Calculated properties

formula, symmetry, case, theory, remark, result
V3Co, Pm-3n, "As substituting for Co, 1 in 8", optB88-vdW, "doubtful: the average over energy may be far from the value at the Fermi level itself, and can even change the other way", density of states within about 0.4 eV of the Fermi level 1.090 states/eV per atom
GeCr2VSe2S4, P1, -, HSE, -, magnetic moment 0.7 μB per atom
CdGa2GeO6, C2/c, "(001) surface plane, 5.2 Å thick film", HSE, -, electron affinity 4.5 eV
Nb2Sn, I4/mmm, "(001) surface plane, 9.1 Å thick film", MVS, -, density of states within about 0.2 eV of the Fermi level 0.830 states/eV per atom
Ta3Si2, P4/mbm, "substitutional Sn on the Si site (SnSi), sublattice concentration 1/12", r2SCAN+rVV10, -, density of states within about 0.4 eV of the Fermi level 0.482 states/eV per atom
Mg3AuZn2, P4/mmm, "(110) surface, 4.7 Å film", HSE, "doubtful: the cells may differ in a second way, such as a distortion that only some of them made, so their differences needn't come from the stated change", work function 3.8 eV
ordered Ta0.5Nb0.5Cl3Br, C2, -, r2SCAN+D3(BJ), -, formation energy -1.5 eV per atom
ordered LaCuAl1.5Ga1.5, C2, -, GGA-PBEsol, -, density of states within about 0.4 eV of the Fermi level 0.294 states/eV per atom; shear modulus (Hill average) 57.64 GPa; Young's modulus (Hill average) 142.5 GPa; highest zone-centre vibration of the computed cell 317.9 cm⁻¹; energy of mixing from LaCuGa3 and LaCuAl3 in the I4mm structure -32.74 meV/atom; Poisson's ratio (Hill average) 0.236
ScGaO3, R3, "Ti substituting for Sc (site 1 of 2), 1 in 8", HSE, -, computed widest gap near the Fermi level 3.342 eV; computed gap between filled and empty levels 2.521 eV; net spin moment of the cell 1 μB; largest spin moment on one atom 0.704 μB
As2S2Se, P2_1/c, -, rMGGAC, -, computed smallest direct gap 1.878 eV
HfGaAl, P4/nmm, "(100) surface plane, 3.8 Å thick film", HSE, doubtful: it includes the strain energy of another functional's geometry, surface energy 1.7 J/m²
ordered Hf0.5Zr0.25Ti0.25O2, C2/m, "neutral Zr antisite on the Hf site (ZrHf), calculated in a cell of 36 atoms", evGW0@r2SCAN, -, computed widest gap near the Fermi level 4.517 eV; computed gap between filled and empty levels 4.517 eV
Sc5AuAl4, P4/mmm, "(101) surface, 9.9 Å film", HSE, doubtful: it includes the strain energy of another functional's geometry, surface energy 1.6 J/m²
BaRu2BP, I4mm, "(100) surface plane, 8.0 Å thick film", TM, -, work function 3.8 eV
Pt5Ag3, Cmmm, "neutral vacancy on the Ag sublattice (VAg) (next to 4 Ag and 8 Pt), in the platinum-rich limit, using a cell of 32 atoms", PET-OMat-S (machine-learned potential), -, formation energy 1.0 eV
CaMg14Zr, P4/mmm, "neutral vacancy on the Mg sublattice (VMg) (site 2 of 5), calculated in a cell of 32 atoms", r²SCAN, -, density of states within about 0.4 eV of the Fermi level 0.568 states/eV per atom